amorphous Al2O3 on amorphous InGaZn4O7, O atom (bonded to 2 Al at 1.84 to 1.94 Å and 2 Zn at 2.04 to 2.09 Å; 3.1 Å from the defect's centre; 0.1 Å into the amorphous Al2O3 from the interface) at C on O's site with added H (charge 0; spin moment 1 μB; 1.4 Å into the amorphous InGaZn4O7 from the interface) in a stack by r²SCAN ΔSCF on HSE06 geometries (remark: atoms' shifts narrowly missed their lab check; one small model of the interface; the mean of any spin-split line; includes a wider rearrangement of the stack; a lower structure may be missing) => O 1s core-level shift (CLS) referenced to the same atom in the defect-free cell -0.08 eV